Calculated properties

| formula | space group | system | functional | remark | result |
|---|---|---|---|---|---|
| isolated Zr atom adsorbed at the B-type ledge of Zn(0001) (triangular microfacet geometry) | - | - | RPBE | the same calculation in r2SCAN+rVV10 missed its lab check on barriers; probably depends on the cell's size | hopping barrier on the upper terrace 0.854 eV |
| C | Fd-3m | La on C's site, neutral, 1 unpaired electron | r²SCAN + T-matrix | not checked against measurements; leaves out scattering by the defect's spin or reorientation; rough, as its electronic state depends on the k-points; the force constants are rough | lowest resonant phonon-scattering frequency (sharp or broad, from the scattering phase shifts) 4.5 THz |